Calculated properties

HSE06 on r²SCAN geometries predicts that an O atom (bonded to 1 In and 2 Ga; 2.98 Å from the defect) at an O vacancy (charge 0; the missing O was bonded to 1 Ga and 2 Zn; nearest metals Zn at 1.5 Å, Ga at 1.6 Å, Zn at 1.8 Å, Zn at 3.4 Å and In at 3.6 Å) in amorphous In-Ga-Zn oxide (In:Ga:Zn = 1:1:4) (remark: such values missed their lab check; a learned potential made the glass) has an oxygen-17 quadrupolar coupling C_Q of 5.33 MHz.

DFT (r2SCAN) gives fluorine incorporated in place of oxygen in an amorphous Ga-Zn-O network (Ga-to-Zn ratio of 1 to 5) (where the host O had one 1.80 Å bond to Ga and two bonds to Zn of 1.89 and 1.98 Å) (remark: a learned potential made the glass; not checked against measurements; one site in one model; the ion has left its site, so it's more like an interstitial near a neutral vacancy) a (-1/+1) thermodynamic transition level below the conduction band edge of -1.00 eV.

RPBE//rev-vdW-DF2 gives the reaction Ti(N(CH3)2)4* + H* → Ti(N(CH3)2)3* + HN(CH3)2* on Al-terminated γ-TiAl(110) (remark: a lower path, on which other bonds change too, may exist) an activation barrier with respect to the separately adsorbed reactants of 1.64 eV.

ωB97M-V//r²SCAN+rVV10 gives bis(ethylcyclopentadienyl)ruthenium adsorbed on a full inhibitor layer of bis(dimethylamino)dimethylsilane (bound by SiMe2(NMe2)2 + H* → SiC4H12N* + C2H7N; 3.1 per nm²) on a-Ta$_{2}$O$_{5}$ (4.7 OH/nm²) (in-plane cell area 1.27 nm²) (remark: not checked against measurements; one patch of a glass that a learned potential made; the slab has a lower form) an energy change on adsorption of the intact molecule (negative if bound) of -0.74 eV.

ωB97M-V//ωB97X-D3(BJ) predicts that the gas-phase dissociative ionization e⁻ + SiHBr2 → SiBr2⁺ + H + 2 e⁻ (remark: not checked against measurements) has a thermochemical onset at 0 K of 11.16 eV.

HSE06 on r²SCAN geometries predicts that an In atom (bonded to 6 O; 3.16 Å from the defect) at an O vacancy holding two H (charge 0; as two H on metals; the missing O was bonded to 1 In, 1 Ga and 2 Zn; nearest metals Ga at 1.9 Å, Zn at 2.1 Å, Zn at 3.1 Å, In at 3.3 Å and In at 3.4 Å) in amorphous InGaZnO4 (cooled at 270 K/ps) (remark: such values missed their lab check, which had only other elements; a learned potential made the glass; includes a lasting rearrangement of the glass) has an indium-115 quadrupolar coupling C_Q of -173 MHz.

r²SCAN on HSE06 geometries gives a Ge substitutional on N (Ge$_\text{N}$) in GaN (charge +1, spin 1, about C3v symmetry, nucleus: Ga with 4 N at 1.94 to 1.96 Å, 3.75 Å from the atom with the most spin, mean of 3 alike) a ⁶⁹Ga quadrupole coupling constant of -3.84 MHz and a site spin magnetisation (Voronoi-cell integration) of -0.002 electrons.

rev-vdW-DF2//r²SCAN+rVV10 predicts that the etch step *Al + *OH + HF(g) + HF(g) → *Al-F + HF(g) + H2O(g) (HF turning OH into H2O, with a second HF as the proton's relay) on a-Al$_{2}$O$_{3}$ with 7.2 OH/nm² (1.11 nm² slab cell) (remark: not checked against measurements; one patch of a glass that a learned potential made; the surface is metastable, as it has a lower form) has an energy of the transition state relative to the isolated reactants of -1.15 eV, an E$_{a}$,rev (from the adsorbed products) of 0.43 eV and an E$_{a}$,overall (largest rise from any state to a later one, incl. desorption) of 0.96 eV.

r²SCAN+rVV10//rev-vdW-DF2 predicts that Ni$_{2}$Si deposition via 2 Ni(CO)$_{4}$(g) + 3 SiH$_{2}$Cl$_{2}$(g) → Ni$_{2}$Si(s) + 2 SiHCl$_{3}$(g) + 8 CO(g) + 2 H$_{2}$(g) (remark: this method missed its lab check, putting depositions too far uphill) has an electronic energy of reaction of 4.06 eV, a Δ$_{r}$G at 200 °C, p$_{i}$ = 1 bar for every gas of -0.68 eV, a Δ$_{r}$G at 300 °C, p$_{i}$ = 1 bar for every gas of -1.57 eV and a Δ$_{r}$G at 400 °C, p$_{i}$ = 1 bar for every gas of -2.46 eV.

r²SCAN ΔSCF on r²SCAN+rVV10 geometries predicts that a C atom (in C4H12NSi; bonded to 3 H and Si; one of 2 alike) of the adsorbed product of the step SiMe2(NMe2)2 → SiMe2(NMe2)* + NMe2* on pristine TiN (100) facet (θ = 0.86 nm⁻²) (remark: not checked against measurements; the product may have lower forms; the hole is probably overscreened in this small cell) has a C 1s CLS (reference: C bonded to 3 H and Si in gaseous BDMADMS, adsorbate-free surface WF added) of -2.08 eV and a final-state (screening) part of the C 1s shift (relative to C bonded to 3 H and Si in gaseous SiMe2(NMe2)2, after adding the adsorbate-free surface's work function) of -1.71 eV.

RPBE + transition-state theory with r²SCAN vibrations predicts that orthorhombic IrSi in Pnma, no. 62 (Si-rich by 0.2 at.%) (remark: the same calculation in r2SCAN missed its lab check on diffusion in compounds; the perfect crystal would probably distort at 0 K; the crystal distorts easily, so it may depend on the cell; may not be converged with the cell's size; a lower path may exist) has a local Arrhenius slope at 300 °C, as an activation energy, of the net-transport (not tracer) diffusivity of Si in the b direction of 1.85 eV, a log10 of the mass-transport (non-tracer) diffusion coefficient of Si along the b axis in cm²/s at 100 °C of -29.8, a log10 of the mass-transport (non-tracer) diffusion coefficient of Si along the b axis in cm²/s at 300 °C of -21.0 and a log10 of the mass-transport (non-tracer) diffusion coefficient of Si along the b axis in cm²/s at 400 °C of -18.6.

r²SCAN + Boltzmann transport with a constant mean free path gives orthorhombic Rh$_{2}$Sb in Pnma, no. 62 (r²SCAN geometry, b < a < c setting) (remark: not checked against measurements) a Δρ$_{⊥}$/ρ$_{0}$ (orbital, averaged over three axes, Bλ = 100 T·nm) of 1.9 %, a Δρ$_{⊥}$/ρ$_{0}$ (orbital, averaged over three axes, Bλ = 1000 T·nm) of 55 %, a longitudinal Lorentz-force magnetoresistance Δρ/ρ$_{0}$ (three-axis mean, B × mean free path = 100 T nm) of 0.78 % and a longitudinal Lorentz-force magnetoresistance Δρ/ρ$_{0}$ (three-axis mean, B × mean free path = 1000 T nm) of 16 %.

HSE06 on r²SCAN+rVV10 geometries predicts that an isolated slab with 8 metal-atom layers built from bulk P21/c HfO$_{2}$ in the ($\bar{1}$01) orientation (1 O replaced by NH on each surface per 35 Å² cell) (remark: not checked against measurements; sensitive to the arrangement of H; the k-mesh can miss a band edge) has a bulk-referenced electron affinity (average of the two surfaces) of 1.44 eV.

PBE0-D3(BJ)//ωB97X-D3(BJ) predicts that gaseous AlCl(NMe2)2 (name: chlorobis(dimethylamido)aluminium) (remark: not checked against measurements) has an IP_ad of 7.74 eV, an electron affinity E(optimized neutral) − E(optimized anion) of 0.34 eV and a VDE of the anion of 1.52 eV.

r²SCAN on r²SCAN+rVV10 geometries predicts that Nb-doped 2H-MoSe$_{2}$ (P63/mmc, 12.5% of Mo sites substituted, 2.0×10²¹ cm⁻³) (layered crystal in bulk form, neutral dopant superlattice, r2SCAN+rVV10 cell parameters of the undoped host, SOC excluded) (remark: the same calculation in HSE06 missed its lab check) has a calculated bandgap shift of the undoped host with the same number of holes and a uniform compensating background of 0.016 eV.

PBEsol (partly with r²SCAN force constants) + T-matrix and Boltzmann transport gives a Fe substitutional on Ge (Fe$_\text{Ge}$) in zinc-blende GeSi (ordered cell, 1 × 10²⁰ defects per cm³, each with charge -1 and 1 unpaired spin, no phonon scattering by free carriers) (remark: the same calculation in r2SCAN missed its lab check on dopants that give free carriers; leaves out scattering by the defect's spin or reorientation; rough, as its electronic state depends on the k-points; the real, disordered material conducts heat much less well) a phonon thermal conductivity at room temperature with the defect's mass mismatch but unchanged force constants of 101 W/m-K and a lattice thermal conductivity κ$_{L}$ at room temperature including only the force-constant perturbation of the defect of 31.5 W/m-K.

harmonic transition-state theory on optB88-vdW//rev-vdW-DF2 gives the reaction Ta(N(CH3)2)2(NH2)* → Ta(N(CH3)2)(NH2)* + N(CH3)2* on N-terminated ε-TaN(10-11) (remark: the same calculation in rev-vdW-DF2 missed its lab check on barriers) a log10 of the forward rate coefficient in s⁻¹ at 200 °C of 5.5, a log10 of the forward rate coefficient in s⁻¹ at 300 °C of 6.7, a log10 of the forward rate coefficient in s⁻¹ at 400 °C of 7.6 and a log10 of the reverse reaction rate per site in s⁻¹ at unit coverages and 300 °C of 3.8.

rev-vdW-DF2 on r²SCAN+rVV10 geometries gives one N$_{2}$ molecule on a defect-free, unsupported hexagonal SiO$_{2}$ bilayer membrane (remark: r2SCAN+rVV10 missed its lab check on the few such cases measured) an E$_{ads}$ (physisorption, negative = bound) of -0.107 eV and a ΔE (in-pore well, vs. free gas) of 0.124 eV.

ωB97M-V//ωB97X-D3(BJ) predicts that the gas-phase bond fission of AlFBr yielding AlBr + F (remark: not checked against measurements) has a BDE at 0 K of 4.46 eV.

harmonic transition-state theory on RPBE//rev-vdW-DF2 predicts that the reaction AlHCl* → AlCl* + H* on Mo(110) has a log10 of the forward rate coefficient in s⁻¹ at 200 °C of 11.7, a log10 of the forward rate coefficient in s⁻¹ at 300 °C of 12.0, a log10 of the forward rate coefficient in s⁻¹ at 400 °C of 12.2 and a log10 of the reverse reaction rate per site in s⁻¹ at unit coverages and 300 °C of 10.6.

ωB97M-V//ωB97X-D3(BJ) predicts that the gas-phase dissociative electron attachment e⁻ + Ni(CO)3(PF3) → Ni(CO)2(PF3)⁻ + CO (remark: not checked against measurements) has a thermochemical onset at 0 K of -0.06 eV.

DFT (r2SCAN) gives B on Al's site next to Si on Al's site in wurtzite AlN in P63mc (charge +1) (remark: such values missed their lab check, which had only other elements) an Al 2p ΔBE (initial state, defective minus perfect crystal, 2-atom average at 2.5 Å from the defect center) of 0.89 eV, an initial-state chemical shift of the aluminum 2p binding energy for one atom 2.7 Å from the centre of the defect, referenced to the perfect lattice of 0.23 eV, an initial-state chemical shift of the aluminum 2p binding energy for one atom 3.3 Å from the centre of the defect, referenced to the perfect lattice of 0.52 eV, an initial-state chemical shift of the aluminum 2p binding energy for one atom 3.9 Å from the centre of the defect, referenced to the perfect lattice of 0.49 eV, an initial-state chemical shift of the aluminum 2p binding energy for one atom 4.0 Å from the centre of the defect, referenced to the perfect lattice of 0.54 eV and an initial-state chemical shift of the aluminum 2p binding energy for one atom 4.5 Å from the centre of the defect, referenced to the perfect lattice of 0.58 eV.

DFT (PBEsol) predicts that Si-alloyed polar Pca2₁ ZrO$_{2}$ with Si on 6.25% of cation sites (on a (111) polar-phase template at +1% epitaxial strain, in its own energetically favored orientation, one Zr$_{30}$Si$_{2}$O$_{64}$ quasirandom configuration) (remark: not checked against measurements; the best-oriented polar phase is strongly distorted) has a smallest of the three pseudocubic lattice parameters of 5.051 Å, a length of the middle pseudocubic axis of 5.070 Å and a longest pseudocubic lattice constant of 5.283 Å.

LAK + Landauer transport predicts that interstitial N at the (211) twin boundary in θ-CuAl2 (GB solute coverage = 2.71 atoms nm⁻²) (remark: the same calculation in r2SCAN missed its lab check on pure metals' clean boundaries; may include another fault beside the boundary; may not be converged) has a RA_doped − RA_clean of 0.118 fΩ m², a RA product of 1.07 fΩ m², an average electron reflection coefficient of 49.8 % and a Landauer G/A of 0.4675 ×10¹⁵ S/m².